Computed values

[r2SCAN] NaSiBO4 in Pca2_1, no. 29: magnetic moment = 0.0 μB/atom
[r2SCAN] PaO2H in Fm-3m: calculated least direct gap = 1.07 eV